DFT results

* gaseous CoH2Cl, name: chlorodihydridocobalt: binary-encounter-Bethe (BEB) theory on Hartree-Fock orbitals with an ωB97M-V threshold (remark: not checked against measurements; its ionization threshold is unsure; Hartree-Fock's electronic state may differ from DFT's; a ground state's spin is unsure; a species has a lower, rearranged form) total ionization cross section at an incident electron energy of 70 eV 8.05 Å², total ionization cross section at an incident electron energy of 100 eV 7.82 Å², total ionization cross section at an incident electron energy of 200 eV 6.36 Å², total ionization cross section at an incident electron energy of 500 eV 3.91 Å², total ionization cross section at an incident electron energy of 1000 eV 2.44 Å²
* gaseous RhH(CO)2, name: dicarbonylhydridorhodium: binary-encounter-Bethe (BEB) theory on Hartree-Fock orbitals with an ωB97M-V threshold (remark: not checked against measurements; Hartree-Fock's electronic state may differ from DFT's) total ionization cross section at an incident electron energy of 70 eV 11.1 Å², total ionization cross section at an incident electron energy of 100 eV 11.2 Å², total ionization cross section at an incident electron energy of 200 eV 9.50 Å², total ionization cross section at an incident electron energy of 500 eV 5.90 Å², total ionization cross section at an incident electron energy of 1000 eV 3.66 Å²
* gaseous TiBr3, name: titanium tribromide: binary-encounter-Bethe (BEB) theory on Hartree-Fock orbitals with an ωB97M-V threshold (remark: not checked against measurements; its ionization threshold is unsure; Hartree-Fock's electronic state may differ from DFT's) total ionization cross section at an incident electron energy of 70 eV 14.5 Å², total ionization cross section at an incident electron energy of 100 eV 13.7 Å², total ionization cross section at an incident electron energy of 200 eV 10.4 Å², total ionization cross section at an incident electron energy of 500 eV 5.93 Å², total ionization cross section at an incident electron energy of 1000 eV 3.56 Å²
* gaseous SnH3(SH), name: trihydrido(sulfanyl)tin: binary-encounter-Bethe (BEB) theory on Hartree-Fock orbitals with an ωB97M-V threshold (remark: not checked against measurements) total ionization cross section at an incident electron energy of 70 eV 9.15 Å², total ionization cross section at an incident electron energy of 100 eV 8.43 Å², total ionization cross section at an incident electron energy of 200 eV 6.16 Å², total ionization cross section at an incident electron energy of 500 eV 3.39 Å², total ionization cross section at an incident electron energy of 1000 eV 2.00 Å²
* gaseous CuH(acac), name: (acetylacetonato)hydridocopper: binary-encounter-Bethe (BEB) theory on Hartree-Fock orbitals with an ωB97M-V threshold (remark: not checked against measurements; Hartree-Fock's electronic state may differ from DFT's) total ionization cross section at an incident electron energy of 70 eV 15.7 Å², total ionization cross section at an incident electron energy of 100 eV 15.9 Å², total ionization cross section at an incident electron energy of 200 eV 13.5 Å², total ionization cross section at an incident electron energy of 500 eV 8.52 Å², total ionization cross section at an incident electron energy of 1000 eV 5.35 Å²
* gaseous SeMe(CF3), name: methyl(trifluoromethyl)selenium: binary-encounter-Bethe (BEB) theory on Hartree-Fock orbitals with an ωB97M-V threshold (remark: not checked against measurements) total ionization cross section at an incident electron energy of 70 eV 10.2 Å², total ionization cross section at an incident electron energy of 100 eV 10.4 Å², total ionization cross section at an incident electron energy of 200 eV 8.78 Å², total ionization cross section at an incident electron energy of 500 eV 5.47 Å², total ionization cross section at an incident electron energy of 1000 eV 3.40 Å²
* gaseous InCl(OH2), name: aquachloroindium: binary-encounter-Bethe (BEB) theory on Hartree-Fock orbitals with an ωB97M-V threshold (remark: not checked against measurements) total ionization cross section at an incident electron energy of 70 eV 9.73 Å², total ionization cross section at an incident electron energy of 100 eV 9.48 Å², total ionization cross section at an incident electron energy of 200 eV 7.69 Å², total ionization cross section at an incident electron energy of 500 eV 4.67 Å², total ionization cross section at an incident electron energy of 1000 eV 2.89 Å²
* gaseous GeMe3(CH2tBu), name: trimethyl(neopentyl)germane: binary-encounter-Bethe (BEB) theory on Hartree-Fock orbitals with an ωB97M-V threshold (remark: not checked against measurements) total ionization cross section at an incident electron energy of 70 eV 25.3 Å², total ionization cross section at an incident electron energy of 100 eV 24.5 Å², total ionization cross section at an incident electron energy of 200 eV 19.2 Å², total ionization cross section at an incident electron energy of 500 eV 11.1 Å², total ionization cross section at an incident electron energy of 1000 eV 6.70 Å²
* gaseous TaCl4(dmp), name: tetrachloro(3-dimethylaminopropyl)tantalum: binary-encounter-Bethe (BEB) theory on Hartree-Fock orbitals with an ωB97M-V threshold (remark: not checked against measurements; Hartree-Fock's electronic state may differ from DFT's) total ionization cross section at an incident electron energy of 70 eV 30.3 Å², total ionization cross section at an incident electron energy of 100 eV 29.5 Å², total ionization cross section at an incident electron energy of 200 eV 23.4 Å², total ionization cross section at an incident electron energy of 500 eV 13.6 Å², total ionization cross section at an incident electron energy of 1000 eV 8.25 Å²
* gaseous SnH2I, name: dihydridoiodotin: binary-encounter-Bethe (BEB) theory on Hartree-Fock orbitals with an ωB97M-V threshold (remark: not checked against measurements) total ionization cross section at an incident electron energy of 70 eV 10.2 Å², total ionization cross section at an incident electron energy of 100 eV 9.18 Å², total ionization cross section at an incident electron energy of 200 eV 6.53 Å², total ionization cross section at an incident electron energy of 500 eV 3.53 Å², total ionization cross section at an incident electron energy of 1000 eV 2.06 Å²
* gaseous SiF2I, name: difluoroiodosilyl radical: binary-encounter-Bethe (BEB) theory on Hartree-Fock orbitals with an ωB97M-V threshold (remark: not checked against measurements) total ionization cross section at an incident electron energy of 70 eV 8.94 Å², total ionization cross section at an incident electron energy of 100 eV 8.68 Å², total ionization cross section at an incident electron energy of 200 eV 6.95 Å², total ionization cross section at an incident electron energy of 500 eV 4.16 Å², total ionization cross section at an incident electron energy of 1000 eV 2.55 Å²
* gaseous Se(SiH3)Cl, name: chloro(silyl)selenium: binary-encounter-Bethe (BEB) theory on Hartree-Fock orbitals with an ωB97M-V threshold (remark: not checked against measurements) total ionization cross section at an incident electron energy of 70 eV 11.4 Å², total ionization cross section at an incident electron energy of 100 eV 10.7 Å², total ionization cross section at an incident electron energy of 200 eV 7.97 Å², total ionization cross section at an incident electron energy of 500 eV 4.44 Å², total ionization cross section at an incident electron energy of 1000 eV 2.64 Å²